Task: estimate the r²SCAN result for tetragonal Fe5 Ni2 Pd1 Pt2 [P4/mmm, #123] (biaxial ε∥ = +1.2%, (100) plane).
Answer: D(E) averaged from about 0.2 eV below to about 0.2 eV above EF 0.625 states/eV per atom, spin polarization P close to the Fermi level -54.84 % and largest local magnetic moment (spin contribution) 3.132 μ_B

Q: What does PBEsol give for monoclinic Ca2 Ga1 Pd6 [C2/m, #12] (+1% uniaxial strain parallel to [100])?
A: The D(E) averaged from about 0.2 eV below to about 0.2 eV above EF is 0.371 states/eV per atom, the E_strain is 0.578 meV atom⁻¹ and the stress along the uniaxial loading direction (positive for tension) is 1.077 GPa.

Task: estimate the HSE06 result for orthorhombic Ag1 Cu6 Ni1 [Pmm2, #25] (biaxial ε∥ = +1%, (010) plane).
Answer: D(E) averaged from about 0.2 eV below to about 0.2 eV above EF 0.282 states/eV per atom, E_strain 2.071 meV atom⁻¹ and mean in-plane normal stress in the tension-positive convention 2.385 GPa

Q: What does BEEF-vdW give for Mn2Au3 [I4/mmm]?
A: The D(E) averaged from about 0.2 eV below to about 0.2 eV above EF is 0.449 states/eV per atom, the spin polarization P close to the Fermi level is -31.65 % and the largest local magnetic moment (spin contribution) is 3.939 μ_B.

Task: estimate the optPBE-vdW result for monoclinic Al5 Ti1 Zn2 [C2/m, #12].
Answer: D(E) averaged from about 0.2 eV below to about 0.2 eV above EF 0.333 states/eV per atom

Task: estimate the r²SCAN result for monoclinic Co2 Cu3 Pt2 [C2/m, #12] (under biaxial strain of +1.5% in the (001) plane, other dimensions fixed).
Answer: D(E) averaged from about 0.2 eV below to about 0.2 eV above EF 0.621 states/eV per atom, spin polarization P close to the Fermi level -49.60 % and largest local magnetic moment (spin contribution) 2.021 μ_B

Task: estimate the rMS-RPBEl result for trigonal Ir1 Pt1 Ra1 Se6 [P312, #149].
Answer: D(E) averaged from about 0.2 eV below to about 0.2 eV above EF 0.802 states/eV per atom

Q: What does PBEsol give for orthorhombic Ag2 Ca1 [Imma, #74] (biaxial ε∥ = +1%, (001) plane) (remark: doubtful: the k-mesh, or the interpolation on it, may be too coarse)?
A: The D(E) averaged from about 0.2 eV below to about 0.2 eV above EF is 0.382 states/eV per atom.

Task: estimate the r²SCAN result for trigonal Au2 Co1 In2 [P-3m1, #164].
Answer: D(E) averaged from about 0.2 eV below to about 0.2 eV above EF 0.543 states/eV per atom, spin polarization P close to the Fermi level -60.16 % and largest local magnetic moment (spin contribution) 2.082 μ_B

Q: What does rev-vdW-DF2 give for NbWCN [Pm] (-0.5% biaxial strain in the (001) plane)?
A: The D(E) averaged from about 0.2 eV below to about 0.2 eV above EF is 0.304 states/eV per atom.

Q: What does r²SCAN give for orthorhombic Al2 Ga3 Zr3 [Pmmm, #47]?
A: The D(E) averaged from about 0.2 eV below to about 0.2 eV above EF is 0.452 states/eV per atom, the arithmetic mean of the Voigt and Reuss shear moduli is 68.57 GPa, the VRH-averaged elastic modulus E is 169.2 GPa, the polycrystalline Poisson's ratio ν (Hill average) is 0.234, the longitudinal sound speed in the polycrystalline material is 5.668 km/s and the polycrystalline transverse sound velocity is 3.341 km/s.

Q: What does SCAN give for tetragonal Ba1 La1 O5 Ti2 [P4/mmm, #123]?
A: The D(E) averaged from about 0.2 eV below to about 0.2 eV above EF is 0.381 states/eV per atom.

Task: estimate the BEEF-vdW result for hexagonal Pt1 Ru9 [P-6m2, #187].
Answer: D(E) averaged from about 0.2 eV below to about 0.2 eV above EF 0.949 states/eV per atom

Q: What does OFR2 give for rhombohedral Bi1 O2 Sc1 [R-3m, #166]?
A: The D(E) averaged from about 0.2 eV below to about 0.2 eV above EF is 0.121 states/eV per atom.

Task: estimate the r²SCAN-L result for MnNi6Mg [P-6m2].
Answer: D(E) averaged from about 0.2 eV below to about 0.2 eV above EF 0.806 states/eV per atom, spin polarization P close to the Fermi level -49.70 % and largest local magnetic moment (spin contribution) 3.444 μ_B

Q: What does PBEsol give for tetragonal Cu1 Np1 O1 P1 [P4/nmm, #129] (+0.8% uniaxial strain parallel to [001])?
A: The D(E) averaged from about 0.2 eV below to about 0.2 eV above EF is 1.347 states/eV per atom, the spin polarization P close to the Fermi level is 95.47 %, the largest local magnetic moment (spin contribution) is 3.191 μ_B, the E_strain is 0.333 meV atom⁻¹ and the stress along the uniaxial loading direction (positive for tension) is 1.172 GPa.

Task: estimate the BLYP result for tetragonal C1 Ca6 Mg2 N1 [P4/mmm, #123] (at 0.5 GPa).
Answer: D(E) averaged from about 0.2 eV below to about 0.2 eV above EF 0.918 states/eV per atom

Q: What does MS-PBEl give for SrNbPS2 [P4/mmm]?
A: The D(E) averaged from about 0.2 eV below to about 0.2 eV above EF is 0.333 states/eV per atom.

Task: estimate the PBEsol result for tetragonal Au1 Ni2 Zn1 [P4/mmm, #123] (at 7.5 GPa).
Answer: D(E) averaged from about 0.2 eV below to about 0.2 eV above EF 0.944 states/eV per atom, avg. Fermi velocity vF 2.757 10⁵ m/s, spin polarization P close to the Fermi level -37.57 % and largest local magnetic moment (spin contribution) 0.230 μ_B

Task: estimate the LDA result for monoclinic Mg1 Zn2 [C2/c, #15] (biaxial ε∥ = +0.5%, (001) plane).
Answer: D(E) averaged from about 0.2 eV below to about 0.2 eV above EF 0.264 states/eV per atom

Task: estimate the optPBE-vdW result for tetragonal Cu8 Ga1 [I4/mmm, #139].
Answer: D(E) averaged from about 0.2 eV below to about 0.2 eV above EF 0.320 states/eV per atom

Task: estimate the TASK result for tetragonal Ba2 N5 Zr2 [P4/mmm, #123] (lattice fixed to that of Ba₂Zr₂O₅).
Answer: D(E) averaged from about 0.2 eV below to about 0.2 eV above EF 0.784 states/eV per atom

Task: estimate the PBEsol result for NaZn4As3 [R-3m] (+1.6% uniaxial strain along [11-20], other dimensions held).
Answer: D(E) averaged from about 0.2 eV below to about 0.2 eV above EF 0.059 states/eV per atom, E_strain 1.384 meV atom⁻¹ and stress along the uniaxial loading direction (positive for tension) 1.638 GPa

Q: What does rSCAN give for rock-salt GaTe?
A: The D(E) averaged from about 0.2 eV below to about 0.2 eV above EF is 0.390 states/eV per atom and the avg. Fermi velocity vF is 11.54 10⁵ m/s.

Task: estimate the OFR2 result for Pd6Si [P4/mmm] (at 2 GPa).
Answer: D(E) averaged from about 0.2 eV below to about 0.2 eV above EF 0.574 states/eV per atom

Task: estimate the WC result for tetragonal Fe1 Ti2 [I4/mmm, #139].
Answer: D(E) averaged from about 0.2 eV below to about 0.2 eV above EF 1.219 states/eV per atom and avg. Fermi velocity vF 2.407 10⁵ m/s

Q: What does LDA give for tetragonal Fe1 K1 P1 [P4/nmm, #129] (at 1.5 GPa)?
A: The D(E) averaged from about 0.2 eV below to about 0.2 eV above EF is 0.551 states/eV per atom.

Q: What does r²SCAN give for Cr2CuN [Pmmn]?
A: The D(E) averaged from about 0.2 eV below to about 0.2 eV above EF is 0.828 states/eV per atom.

Task: estimate the r²SCAN result for orthorhombic Au6 In1 Sb1 [Pmm2, #25] (-3% uniaxial strain parallel to [100]) (remark: doubtful: the k-mesh, or the interpolation on it, may be too coarse).
Answer: D(E) averaged from about 0.2 eV below to about 0.2 eV above EF 0.309 states/eV per atom

Task: estimate the BEEF-vdW result for V6Ga2C [I4/mmm] (+1.5% biaxial strain in the (100) plane, other dimensions held).
Answer: D(E) averaged from about 0.2 eV below to about 0.2 eV above EF 0.855 states/eV per atom

Task: estimate the PBEsol result for triclinic Au5 S4 Sc1 [P-1, #2] (lattice fixed to that of Au₅AsS₄).
Answer: D(E) averaged from about 0.2 eV below to about 0.2 eV above EF 0.147 states/eV per atom

Task: estimate the v2-sregTM result for trigonal In3 Ni2 [P-3m1, #164] (+0.75% uniaxial strain parallel to [11-20]).
Answer: D(E) averaged from about 0.2 eV below to about 0.2 eV above EF 0.343 states/eV per atom